ordered CaZn0.5Cd0.5Si in C2/m
functional: vdW-DF-C09
remark: doubtful: it includes the strain energy of another functional's geometry
mixing energy relative to CaZnSi and CaCdSi in the P63/mmc structure: 7.709 meV per atom